First-principles data

orthorhombic PtLa<sub>3</sub>Ge<sub>2</sub> (Pnma), (001) facet
functional: r²SCAN
surface formation energy: 1.0 J m⁻²

tetragonal Pt<sub>2</sub>CsP<sub>2</sub> (I4/mmm), (103) facet
functional: r²SCAN
surface formation energy: 0.2 J m⁻²

triclinic Sn<sub>3</sub>Tl<sub>2</sub>O<sub>7</sub> (P-1), (001) facet
functional: r²SCAN
surface formation energy: 0.1 J m⁻²

OsSb2 (Pnnm), (010) surface
functional: r²SCAN+rVV10
surface formation energy: 1.6 J m⁻²

(110)-oriented vacancy-ordered double perovskite K<sub>2</sub>TiCl<sub>6</sub> surface (Fm-3m)
functional: r²SCAN+rVV10
surface formation energy: 0.2 J m⁻²

tetragonal BeLi<sub>2</sub>O<sub>2</sub> (I-42d), (110) facet
functional: r²SCAN
surface formation energy: 1.1 J m⁻²

ZnAlAsSe (R3m), (01-18) surface
functional: r²SCAN+rVV10
surface formation energy: 0.8 J m⁻²

tetragonal Hf<sub>2</sub>MgLiSb<sub>2</sub> (P-4m2), (001) facet
functional: PBE
surface formation energy: 0.4 J m⁻²

LuAlCO (R-3m), (01-15) surface
functional: r²SCAN
surface formation energy: 1.6 J m⁻²

rhombohedral PaAcO<sub>4</sub> (R-3m), (0001) facet
functional: r²SCAN+rVV10
surface formation energy: 0.9 J m⁻²

orthorhombic ordered Cs<sub>0.5</sub>Na<sub>0.5</sub>Pd<sub>2</sub>Ge<sub>2</sub> (Pmc2<sub>1</sub>), (100) facet, alt. termination
functional: r²SCAN
surface formation energy: 0.5 J m⁻²

tetragonal AlPtCaSi<sub>2</sub> (I4mm), (110) facet
functional: r²SCAN
surface formation energy: 1.1 J m⁻²

RhB (Cmcm), (131) surface
functional: r²SCAN
surface formation energy: 2.1 J m⁻²

orthorhombic CeCa<sub>2</sub>O<sub>4</sub> (Pbam), (111) facet
functional: r²SCAN
surface formation energy: 1.0 J m⁻²

cubic HgPtBa<sub>2</sub> (Fm-3m), (311) facet
functional: r²SCAN
surface formation energy: 0.4 J m⁻²

rhombohedral BiAs (R3m), (01-15) facet
functional: r²SCAN+rVV10
surface formation energy: 0.5 J m⁻²

YCaGe3 (010) surface (Cmcm)
functional: r²SCAN
surface formation energy: 0.5 J m⁻²

tetragonal Ni<sub>2</sub>NaSi<sub>2</sub> (I4/mmm), (103) facet, nonmagnetic calculation
functional: r²SCAN
surface formation energy: 1.1 J m⁻²

orthorhombic MgHF (Pmn2<sub>1</sub>), (001) facet
functional: r²SCAN+rVV10
surface formation energy: 0.8 J m⁻²

tetragonal IrLiP (P4/nmm), (001) facet
functional: r²SCAN+rVV10
surface formation energy: 0.6 J m⁻²

Ca2Pd3Ga (R-3m), (10-11) surface, another cut
functional: r²SCAN
surface formation energy: 1.1 J m⁻²

LaNiIn (P-62m), (10-10) surface, no spin
functional: r²SCAN
surface formation energy: 1.1 J m⁻²

tetragonal Hf<sub>2</sub>N<sub>2</sub>Te (I4/mmm), (001) facet
functional: r²SCAN+rVV10
surface formation energy: 0.8 J m⁻²

tetragonal Al<sub>2</sub>PtIr<sub>4</sub>Zr (P4/mmm), (113) facet
functional: r²SCAN
surface formation energy: 2.5 J m⁻²